Calculated properties

- W (#229), Re_W at the 1/2⟨111⟩ edge dislocation, Burgers vector b = 1/2⟨111⟩, ξ = ⟨112⟩, glide on (110), linear defect density of 1 per 7.7 Å: PBEsol bulk value of the shortest Re bond length 2.73 Å, Löwdin charge of Re in the bulk 0.23 e